Computed values

gaseous TaS, name: tantalum monosulfide
functional: r2SCAN-D4//ωB97X-D3(BJ)
remark: not checked against measurements; a ground state's spin is unsure
ionization energy without geometry relaxation: 7.19 eV
adiabatic ionisation energy: 7.18 eV